compound, system, theory, D(E) averaged from about 0.2 eV below to about 0.2 eV above EF [states/eV per atom], spin polarization around the Fermi energy [%], maximum local spin moment [Bohr magnetons]
Fe-Ir compound Fe₃Ir₈, "thin film exposing the (100) face, ~8 Å thick ({510} of the parent cubic lattice), outermost Ir replaced by Rh", r²SCAN, 0.899, 3.58, 3.365